Simulation summary

| Formula | Symmetry | System | Functional | Remark | Quadrupole coupling eQVzz/h of ⁹¹Zr [MHz] |
|---|---|---|---|---|---|
| ZrSiO4 | I41/amd | F on O's site next to F on O's site, charge +1, spin 1/2, about C2 symmetry, nucleus: Zr with 6 O at 2.14 to 2.33 Å and 2 F at 2.32 Å, with the most spin | DD-PBE0 on HSE06 geometries | not checked against measurements; this charge is never the stable one | -30.3 |